MnPd11 (Immm), -0.8% (001) biaxial strain | r2SCAN (remark: not the ground state) | density of states within about 0.4 eV of the Fermi level 1.129 states/eV per atom | spin polarisation near the Fermi level -18.58 % | largest spin moment on one atom 4.207 μB